Calculated properties

RPBE//rev-vdW-DF2 gives surface-bound CN on the Si-terminated (112) plane of tetragonal-phase WSi2 (1.24 nm² of surface per periodic cell) (remark: not checked against measurements; the surface itself rearranges; at best metastable in rev-vdW-DF2; may be far too high, as forms that rebuild the surface were set aside) a mean formation energy per adsorbate at 14.5 per nm², referenced to CH4(g), NH3(g) and H2(g) of 3.50 eV. r²SCAN predicts that SiC (polytype 3C, space group F-43m, dopant Ge, Si-site dopant occupancy 3.7%, concentration 1.8×10²¹ cm⁻³) (neutral dopants in a periodic supercell, undoped r2SCAN lattice parameters, without SOC) (remark: not checked against measurements) has a VBM shift upon doping, with host-core alignment of 0.016 eV, a Bloch character retained by the valence band edge of 98 %, a Ge character of the VBM of 1.8 %, a CBM energy of the doped crystal relative to the pristine CBM, after alignment at the host cores of 0.023 eV, a spectral weight PKm(k) of the conduction band edge state of 99 % and a percentage contribution of germanium to the conduction band minimum (CBM) of 2.9 %. RPBE predicts that GeH4 on Ru(0001) with one hcp-hollow O per four surface Ru atoms in a (2×2) arrangement (coverage 0.99 per nm², reacted: split into GeH3 (on Ru) and H (on Ru), 1 Ge-H bond opened) has a length of the shortest adsorbate-to-surface Ge-Ru bond of 2.54 angstrom. r2SCAN with a full core hole predicts that an O atom (neighbours Ga at 1.88 Å (which has 4 O), Zn at 2.04 Å (4 O), In at 2.11 Å (5 O), Zn at 2.37 Å (4 O); 2.05 Å from the defect) at an O vacancy (charge +2; the missing O was bonded to 2 In and 2 Zn; nearest metals Zn at 2.1 Å, In at 2.3 Å, In at 2.4 Å, Zn at 2.6 Å and Ga at 3.2 Å) in amorphous InGaZnO4 (remark: such values missed their lab check; a learned potential made the glass) has an O K-edge absorption onset shift relative to the same atom without the defect of -0.24 eV and an E_centroid(with defect) − E_centroid(without defect) for the same atom's O K-edge absorption of -0.39 eV. ωB97M-V//ωB97X-D3(BJ) gives the gas-phase dissociation Rh(EtCp)(CO)2⁺ → Rh(EtCp)(CO) + CO⁺ (remark: not checked against measurements; a ground state's spin is unsure) a dissociation energy at 0 K of 9.24 eV. RPBE + transition-state theory with r2SCAN vibrations gives hexagonal Al3Y [#194] (stoichiometric composition) (remark: the same calculation in r2SCAN missed its lab check on diffusion in compounds; a lower path may exist) an Ea of the formula-unit net-transport diffusivity (not tracer) at 300 °C, ∥ c of 4.42 eV, a log10 of the mass-transport (not tracer) diffusion coefficient of whole formula units in cm²/s at 100 °C along the c axis of -56.9, a log10 of the mass-transport (not tracer) diffusion coefficient of whole formula units in cm²/s at 300 °C along the c axis of -36.0 and a log10 of the mass-transport (not tracer) diffusion coefficient of whole formula units in cm²/s at 400 °C along the c axis of -30.2. r²SCAN gives a Cu dopant on an Al site in hexagonal AlCTi2 [#194] (remark: not checked against measurements) a heat of solution of copper (references: bulk Cu and bulk Al) of 1.52 eV. PBEsol predicts that the Al vacancy on Al-terminated A15 Mo3Al(110) (without reconstruction, thermodynamically most stable termination) (remark: the same calculation in r2SCAN missed its lab check on pure metals' adatoms; this ideal face wouldn't be stable in equilibrium) has an activation energy for migration along [001] of 2.11 eV, an Arrhenius activation energy for diffusion (formation + migration) in direction [001], stoichiometric material at 300 °C of 3.53 eV, an Em (⊥ [001]) of 2.12 eV and a diffusion activation energy normal to [001], including the defect formation energy, for the stoichiometric crystal at 300 °C of 3.54 eV. ωB97M-V//ωB97X-D3(BJ) predicts that the gas-phase dissociation HfCl4(OMe2) → HfCl4 + Me2O (remark: not checked against measurements) has a D_0 of 0.78 eV. r2SCAN+rVV10 gives an interstitial of Ni within the atomic layer of free-standing single-layer InSe (remark: not checked against measurements) a binding energy of the free neutral atom to the sheet (positive if bound) of 3.75 eV. HSE06 on r2SCAN geometries predicts that an O atom (bonded to 1 Ga and 3 Zn at 1.86 to 2.15 Å) in amorphous phase of In-Ga-Zn-O with 4:2:3 cation stoichiometry (melt-quench model no. 4, without defects) (remark: such values missed their lab check; a learned potential made the glass; the sign means little, as η is near 1) has a nuclear quadrupole coupling constant C_Q of ¹⁷O of 2.20 MHz. transition-state theory on optB88-vdW//r2SCAN+rVV10 predicts that the reaction Hf(MeCp)2Me(OMe) → C14H19HfO* + H* (by C-H scission; Hf(MeCp)2Me(OMe) = methoxo(methyl)bis(methylcyclopentadienyl)hafnium) at a full inhibitor layer of pyridine (bound by pyridine → C5H4N* + ½ H2; 4.7 per nm²) on clean (110) facet of W (1.48 nm² supercell, gas pressure 10 Pa) (remark: not checked against measurements; a product has no bond to the surface, and might desorb; the inhibitors move aside, over an unknown barrier; with estimated vibrations) has a log10 of the net turnover frequency in s⁻¹ at 150 °C, neglecting competing reactions of -23.8, a log10 of the net turnover frequency in s⁻¹ at 250 °C, neglecting competing reactions of -20.1 and a log10 of the net turnover frequency in s⁻¹ at 350 °C, neglecting competing reactions of -17.5. HSE06//r2SCAN+rVV10 predicts that hydroxylated monoclinic HfO2(-111) (2.3 terminal + 2.3 bridging OH nm⁻²) after adsorbing 4.6 HF nm⁻² (simulation cell with a 1.31 nm² cross-section parallel to the surface) (remark: a rebuilt layer, which a real surface needn't reach) has a shift of the vacuum level from the unmodified surface, relative to the potential deep in the slab of -0.47 eV. DD-PBE0 on HSE06 geometries predicts that a Ti interstitial in c-elemental silicon (charge +1, spin 3/2, about Td symmetry, nucleus: Si with 4 Si at 2.36 Å, 6.1 Å from the atom with the most spin, mean of 24 alike) (remark: the isotropic part lacks core polarization) has a ²⁹Si isotropic hyperfine coupling constant of -1.80 MHz and a silicon-29 dipolar hyperfine coupling constant (A∥ − A_iso)/2 of -0.22 MHz. harmonic transition-state theory on r2SCAN+rVV10//rev-vdW-DF2 gives BBB(a) → B2(a) + B(a) on the Rh(211) facet (remark: the same calculation in rev-vdW-DF2 missed its lab check on barriers; the saddle has no imaginary mode on a rigid slab; the slab's lower magnetic state isn't used) a log₁₀(k_−1/s⁻¹), reverse step, per site with θ = 1 for each reacting adsorbate, T = 300 °C of 7.4. rev-vdW-DF2 gives interstitial boron beneath the stepped Mo(321) surface (1.8 B atoms/nm², lowest-energy site 2.15–4.3 Å below the surface) (remark: this method missed its lab check on pure metals) an energy change on absorbing one boron atom from BH3 gas, leaving 3/2 H2 in the gas phase (negative if energy is released) of 0.40 eV and an E_rel with respect to B_ads of 1.68 eV. LAK on r2SCAN geometries predicts that an O atom (bonded to 3 In and 1 Zn; 2.63 Å from the defect) at an O vacancy holding one H (charge -1; as H on metal; the missing O was bonded to 1 In, 1 Ga and 2 Zn; nearest metals Zn at 1.9 Å, Ga at 1.9 Å, In at 2.2 Å, Zn at 2.3 Å and Zn at 3.4 Å) in amorphous phase of In-Ga-Zn-O with 5:1:6 cation stoichiometry (remark: such values missed their lab check; a learned potential made the glass; it may ionize in a larger cell; metals trap two of the electrons, and in HSE06 such forms are almost never as stable as charge +1) has a nuclear quadrupole coupling constant C_Q of ¹⁷O of 2.55 MHz. r2SCAN+rVV10 gives an adsorbed Cu monomer on the p(2×2) buckled-dimer phase of clean Ge(100) (prior to any reaction with the substrate) (remark: this method missed its lab check; an atom lies within the surface) an energy released on adsorbing a free atom from vacuum (positive if exothermic) of 3.04 eV. DD-PBE0 on HSE06 geometries predicts that Sn on Si's site in Si2N2O [Cmc21] (charge -1, spin 1/2, about C1 symmetry, nucleus: N with 2 Si at 1.68 to 1.69 Å and 1 Sn at 2.05 Å, 2.05 Å from the atom with the most spin) (remark: this charge is never the stable one) has an isotropic hyperfine parameter A_iso of ¹⁴N of 20.3 MHz, an axial part b of the ¹⁴N hyperfine interaction (A∥ = a_iso + 2b) of 2.42 MHz, a CQ(¹⁴N) of -2.05 MHz and a net spin within the atom's Voronoi cell of 0.048 electrons. binary-encounter-Bethe (BEB) theory on Hartree-Fock orbitals with an ωB97M-V threshold predicts that gaseous Te(NHMe)2 (name: bis(methylamido)tellurium) (remark: not checked against measurements) has a maximum total EI cross section of 15.2 Å² and an electron impact energy at maximum σ_ion of 69 eV. r2SCAN-D4//ωB97X-D3(BJ) gives gaseous CoCl2(NCMe)⁺ (quintet, cation of: (acetonitrile)dichlorocobalt) (remark: the triplet is spin-contaminated, so the true gap may differ much) a spin-state splitting E_triplet − E_quintet (no ZPE) of 0.97 eV. r²SCAN gives a H interstitial adjacent to a C dopant on a N site in w-aluminium nitride (charge 0, atom: C with 1 H at 1.09 Å and 4 Al at 1.94 to 1.99 Å, part of the defect) a ground-state partial charge on carbon from Bader analysis of -2.27 e. r²SCAN gives Cu diffusion by exchange with a vacancy in cubic Ta (elemental tantalum) [#229] (Ta-site substitutional–vacancy pair, vacancy also on the Ta site) (remark: this method missed its lab check on differences between solutes) an activation energy of diffusion with equilibrium vacancies of 3.93 eV and an Ea for diffusion at constant cv of 0.76 eV. LDA predicts that wurtzite Al0.75Sc0.25N with Ga on 16.7% of the cation sites ((0001) film at 0% biaxial strain, one quasi-random Al28Sc12Ga8N48 cell, single domain) (remark: not checked against measurements) has a piezoelectric coefficient e33 of 2.20 C/m2, a piezoelectric coefficient e31 of -0.73 C/m2, a piezoelectric coefficient e15 of -0.31 C/m2 and a substrate-clamped piezoelectric coefficient (e31,f) of -1.91 C/m2. CCSD(T)//ωB97X-D3(BJ) gives the gas-phase reaction e + CCl2I → CCl2 + I⁺ + 2e (remark: not checked against measurements) a reaction threshold energy from thermochemistry at 0 K of 11.79 eV. HSE06 predicts that the (212) twin boundary in rutile TiO2 (remark: not checked against measurements; may depend on the cell's size) has a work of separation per unit area of 1.21 J/m^2. B3LYP-D4/C-PCM predicts that Si(OH)3-AsH2 dissolved in water (reactant, before attack at the bond written as a dash) has a Si-As bond distance (bond to the leaving group) of 2.366 angstrom. B2GP-PLYP-D3(BJ)//ωB97X-D3(BJ) gives dissociative electron capture by gaseous CrOBr3 to give CrOBr2 + Br⁻ (remark: not checked against measurements; spin-contaminated) a reaction threshold energy from thermochemistry at 0 K of -1.73 eV. r2SCAN on HSE06 geometries predicts that a H interstitial adjacent to a C dopant on a Si site in alpha-quartz silicon(IV) oxide [#154] (charge 0, spin 1/2, about C1 symmetry, nucleus: Si with 4 O at 1.61 to 1.65 Å, 2.66 Å from the atom with the most spin) (remark: this charge is never the stable one; the isotropic part lacks core polarization) has a ²⁹Si isotropic hyperfine coupling constant of -10.0 MHz and a silicon-29 dipolar hyperfine coupling constant (A∥ − A_iso)/2 of -1.73 MHz. HSE06 gives an O vacancy near the interface of nitrided SiO2 on the polar faces of 4H-SiC (5.5 Å into the amorphous SiO2 from interface 1, the Si face, (0001), of 4H-SiC against nitrided SiO2, at a site bonded to 2 Si) (remark: one site in one model; a metastable level; not converged with the cell's size; this method missed its lab check) an E_vert(+2 → +1) − EV in 4H-SiC of 3.27 eV, an E_relax after vertical transition (+2 → +1) of 2.26 eV and a mass-weighted atomic displacement on charge capture or emission, ΔQ (+2/+1) of 3.4 amu^½ Å. r2SCAN-D4/SMD//B3LYP-D4 with no outer waters gives the aqueous conversion of [Bi(HO2)(OH)(H2O)3]⁺ (roughly square pyramidal, singlet, ligand bound by 1 O, protonated at O) to [Bi(HO2)(OH)(H2O)4]⁺ (octahedral, singlet, ligand bound by 1 O, protonated at O) (balanced by liquid water; ligand, in any protonation state: peroxide) (remark: not checked against measurements) a standard ΔG at 25 °C of 11.3 kJ/mol. HSE06 on r2SCAN geometries gives 4H-SiC:Ge (P63mc, [Ge] = 1.0×10²¹ cm⁻³, 2.08% of C sites) (periodic neutral impurity centers of 3m symmetry, pseudo-cubic site with a first shell of 4 Si, pristine r2SCAN lattice vectors, non-SOC calculation) (remark: not checked against measurements; another form is close in energy, and other methods may prefer it) a number of free charge carriers in the host bands per impurity atom of 0.00.